Calculated properties

Ga3Sc (L12) at Sc richness 0.2 | GGA-PBE | average electronic work function (EWF) 4.24 eV | mean value of the surface stress 1.91 N/m